Calculated properties

Crystal & Symmetry & Case & Functional & Remark & Surface formation energy [J m-2] & measured \\
\hline
Be2 C1 Ca1 S1 & P3m1 & (11-20) surface, 5.1 Å slab & WC & doubtful: it includes the strain energy of another functional's geometry & 1.09 & - \\
Au-Cd compound AuCd & P-6m2 & (11-20) surface, 10.6 Å slab & PBE+D3 & doubtful: it includes the strain energy of another functional's geometry & 1.20 & - \\
Al2 As2 B1 Sb1 & Imm2 & (1 0 0) surface, 5.8 Å slab & TPSS & doubtful: it includes the strain energy of another functional's geometry & 0.76 & - \\
MgGeN$_{2}$ (magnesium germanium nitride) & R-3m & (10-10) surface, 5.1 Å slab & PBE+D3 & doubtful: it includes the strain energy of another functional's geometry & 2.10 & - \\
zinc-blende tantalum(IV) carbide & - & (1 1 0) surface, 11.9 Å slab & GGA-PBEsol & - & 2.46 & TaC (phase not stated): mean surface energy = 1.29 J/m² (1373 K) \\
β-trisilicon tetranitride & - & (0001) surface, 5.9 Å slab & SevenNet-l3i5 (machine-learned potential) & - & 2.62 & Si3N4 (phase not stated): mean surface energy = 1.8 J/m² (clean powder surface) \\
bcc Fe & Im-3m & (001) surface, 9.8 Å film & GGA-PBE & doubtful: it includes the strain energy of another functional's geometry & 2.63 & Fe (Im-3m): mean surface energy = 2.1 J/m² (generally measured just below the melting point) \\
As1 Bi1 Ga2 & R3m & (11-20) surface, 6.4 Å slab & vdW-DF-cx & doubtful: it includes the strain energy of another functional's geometry & 0.54 & - \\
As1 Ba2 C1 Sc1 & P-6m2 & (11-20) surface, 8.3 Å slab & PET-OMat-S (machine-learned potential) & - & 0.10 & - \\
ilmenite sodium metaniobate & - & (10-11) surface, 17.7 Å slab & GGA-PBEsol & - & 0.69 & - \\
theta-aluminum(III) oxide & - & (0 0 1) surface, 11.0 Å slab & MACE-MPA-0+D3(BJ) (machine-learned potential) & - & 1.74 & Al2O3 (phase not stated): mean surface energy = 0.9 J/m² \\
chalcopyrite copper indium selenide & I-42d & (1 1 0) surface, 6.1 Å slab & LDA & doubtful: it includes the strain energy of another functional's geometry & 0.50 & - \\
B2 NiAl & Pm-3m & (110) surface, 6.0 Å film & GGA-PBE & doubtful: it includes the strain energy of another functional's geometry & 1.49 & - \\
Ge1 Si1 Ti1 & C2/c & (1 1 0) surface, 7.6 Å slab & PET-OMat-S (machine-learned potential) & - & 1.76 & - \\
O3-lithium cobalt dioxide & - & (11-20) surface, 8.4 Å slab & GGA-PBEsol & - & 2.38 & - \\
HfNbO4 & Pmmn & (010) surface, 3.6 Å film & r²SCAN & - & 0.94 & - \\
Au$_{2}$O$_{3}$ (gold sesquioxide) & Fdd2 & (0 1 0) surface, 9.6 Å slab & GGA-PBE & doubtful: it includes the strain energy of another functional's geometry & 1.23 & - \\
B2 N1 P1 & R3m & (11-20) surface, 5.8 Å slab & GGA-PBEsol & - & 0.21 & - \\
Co2Al3 & C2/m & (100) surface, 11.1 Å film & PET-OMat-S (machine-learned potential) & - & 1.24 & - \\
As1 B6 N3 P2 & P31m & (10-10) surface, 13.0 Å slab & PET-OMAD-S (machine-learned potential) & - & -0.08 & - \\
C3 Pb1 Si2 & Imm2 & (1 0 0) surface, 9.8 Å slab & GGA-PBE & - & 1.97 & - \\
L10 PdNi & - & (1 1 0) surface, 9.4 Å slab & MACE-MPA-0 (machine-learned potential) & - & 1.80 & - \\
LaYO$_{3}$ (lanthanum yttriate) & R32 & (10-10) surface, 5.2 Å slab & WC & doubtful: it includes the strain energy of another functional's geometry & 1.21 & - \\
LuAuGe (lutetium gold germanide) & P6$_{3}$mc & (11-20) surface, 8.9 Å slab & r²SCAN & doubtful: it includes the strain energy of another functional's geometry & 1.40 & - \\
Na$_{2}$LiGaAs$_{2}$ (sodium lithium gallium arsenide) & Cmce & (1 1 0) surface, 4.6 Å slab & GGA-PBE & - & 0.50 & - \\
Au-Cu-Sn compound AuCuSn$_{2}$ & Imm2 & (0 1 0) surface, 5.2 Å slab & GGA-PBE & - & 0.87 & - \\
Lu2YN3 & Immm & (010) surface, 7.2 Å film & GGA-PBE & - & 1.10 & - \\
Hf2PtNiGe2 & R3m & (11-20) surface, 4.2 Å film & SevenNet-0 (machine-learned potential) & - & 1.57 & - \\
Mo$_{3}$WSi$_{8}$ (molybdenum tungsten silicide) & Immm & (0 1 0) surface, 3.9 Å slab & GGA-PBEsol & - & 2.61 & - \\
rutile titanium(IV) oxide & P4$_{2}$/mnm & (1 0 0) surface, 4.6 Å slab & PW91 & doubtful: it includes the strain energy of another functional's geometry & 0.59 & TiO2 (rutile, P42/mnm): mean surface energy = 2.2 J/m² (surface enthalpy) \\
Co-Ag-Cu compound Co$_{2}$AgCu & P4mm & (1 1 0) surface, 3.8 Å slab & MACE-MPA-0 (machine-learned potential) & - & 1.57 & - \\
ZnCl2 & Pna21 & (100) surface, 12.8 Å film & PET-OMat-S+D3(BJ) (machine-learned potential) & - & 0.39 & - \\